Computed values

Compound & Symmetry & System & Theory & Remark & Surface energy [J/m²] \\
\hline
hexagonal OsBe & P-6m2, no. 187 & (11-23) surface & r²SCAN & perhaps lowered by a distortion & 2.5 \\
4H-InN & - & (11-20) surface & r²SCAN & - & 1.5 \\